DFT results

Task: estimate the r²SCAN result for a chlorine dopant on a selenium site in ordered ScSe0.5S0.5 (P63/mmc) (substituted fraction x = 1/8).
Answer: energy of substitution 0.9 eV

Task: estimate the r2SCAN+rVV10 result for the (110) surface of W5Ir4Ni (P4/mmm) (7.7 Å film).
Answer: surface energy per unit area 3.9 J/m^2

Task: estimate the GGA-PBEsol result for the (001) surface of Al2 Ni1 Sc1 (Cmcm) (16.6 Å thick film).
Answer: surface energy per unit area 2.1 J/m^2

Task: estimate the GGA-PBEsol result for the (010) surface of Al5 Co1 Cu2 Ru1 (Imm2) (12.3 Å thick film).
Answer: DOS near E_F (about ±0.2 eV) 0.610 states/eV per atom and maximum local spin moment 0.000 μB

Q: What does MS-B86bl give for Au4 In1 Zn3 (P4/mmm)?
A: The DOS near E_F (about ±0.4 eV) is 0.238 states/eV per atom.

Task: estimate the GGA-PBEsol result for ordered W0.5Mo0.5Al5 (P312).
Answer: DOS near E_F (about ±0.4 eV) 0.192 states/eV per atom

Task: estimate the r²SCAN result for W substituting for Sc (next to 3 Si and 3 Te) in Sc8Si3Te4Se (R-3m) (1 in 16).
Answer: cell length a 7.939 Å, unit-cell parameter c 19.96 Å, average distance from the dopant site to its 6 nearest neighbors 2.767 Å and relative change in volume per atom -1.539 %

Task: estimate the r²SCAN result for Mo1 O8 Ti1 V2 (Immm).
Answer: cell length a 5.839 Å, cell parameter along the b axis 6.495 Å and unit-cell parameter c 6.550 Å

Task: estimate the PET-OMAD-S (machine-learned potential) result for Mg1 Sr5 (R32).
Answer: average volume per atom 46 Å³/atom

Q: What does r²SCAN give for a gallium dopant on an aluminum site (next to 3 Mg and 6 Y) in Al1 Mg1 Y1 (P31m) (substituted fraction x = 1/9)?
A: The energy of substitution is -0.6 eV.

Q: What does r2SCAN+rVV10 give for Mg2 O3 Zn1 (Cmmm)?
A: The calculated band gap E_g is 2.9 eV.

Q: What does r²SCAN give for Al2 Co1 Fe4 (R-3m)?
A: The DOS near E_F (about ±0.4 eV) is 0.627 states/eV per atom, the spin polarization near the Fermi level is -37.07 % and the maximum local spin moment is 2.712 μB.

Q: What does WC give for the (100) surface of Ni2 Si2 Ti1 (P4/nmm) (7.1 Å thick film) (remark: doubtful: it includes the strain energy of another functional's geometry)?
A: The surface energy per unit area is 2.1 J/m^2.

Task: estimate the r²SCAN result for a nitrogen dopant on an oxygen site in Cu2 Gd1 O4 (I41/a) (substituted fraction x = 1/16) (remark: doubtful: it includes the strain energy of another functional's geometry).
Answer: energy of substitution 3.9 eV

Q: What does LDA give for P substituting for Ge in SnGeSi6 (Pmm2) (1 in 4) (remark: doubtful: it includes the strain energy of another functional's geometry)?
A: The energy of substitution is 0.1 eV.

Task: estimate the AM05 result for a gallium dopant on an aluminum site in Al1 La1 Ni1 (P21/c) (substituted fraction x = 1/8).
Answer: DOS near E_F (about ±0.4 eV) 0.610 states/eV per atom

Q: What does HSE give for the (10-10) surface of Ag1 Cu4 Ni1 (P-3m1) (9.0 Å thick film) (remark: doubtful)?
A: The work function φ is 4.3 eV.

Task: estimate the LDA result for an antimony dopant on a sulfur site (next to 1 Cr, 2 Ga and 1 Mg) in Cr1 Ga1 Mg1 S4 (Imma) (substituted fraction x = 1/16) (remark: doubtful: the moment doesn't fit the electron count, so bands are partly filled on this k-mesh).
Answer: net μ_spin per cell 11.67 μB and maximum local spin moment 2.669 μB

Task: estimate the HSE result for the (100) surface of Bi1 K1 O2 (C2/c) (12.8 Å thick film).
Answer: ionization potential 5.7 eV

Task: estimate the TPSSh result for Bi1 Cs2 K2 Sb1 Zn1 (R3m).
Answer: average volume per atom 49 Å³/atom

Task: estimate the SOGGA11 result for omega-titanium.
Answer: DOS near E_F (about ±0.4 eV) 1.179 states/eV per atom

Q: What does r²SCAN give for a neutral Ta vacancy (next to 8 W) in Ta4NbW11 (P-4m2) (32-atom cell, from the pure elements)?
A: The energy of formation is 4.7 eV.

Task: estimate the PBEsol+DMFT result for a neutral ruthenium vacancy (next to 1 Ag, 7 Al, 2 Co and 4 Ru) in Ag1 Al5 Co1 Ru3 (Cm) (30-atom simulation cell).
Answer: largest lasting magnetic moment of any d shell in the paramagnetic regime 1.730 μB and largest unscreened (instantaneous) d-shell local moment 1.939 μB

Task: estimate the r2SCAN+rVV10 result for a neutral Ga vacancy in Fe3Ga (Pm-3n) (32-atom cell).
Answer: DOS near E_F (about ±0.4 eV) 0.638 states/eV per atom, spin polarization near the Fermi level -43.36 %, net μ_spin per cell 61.76 μB and maximum local spin moment 2.792 μB